[DFT-r2SCAN] NbGaAl (space group Imm2): net spin moment = 0.00 Bohr magnetons per atom
[the study of doping limits (r2SCAN+rVV10, against HSE06's band edges)] wurtzite-derived Zn2SbN3: p-type doping limit above the VBM = 1.12 eV, n-type pinning energy below the CBM = -1.02 eV
[DFT-r2SCAN] Pt3Cu4 (space group R-3m): theoretical bandgap energy = 0.00 eV
[a fit to the RPA's screening (on r2SCAN's bands)] BiIn2O3F3 (space group P2_1/c): inverse screening length = 1.38 Å⁻¹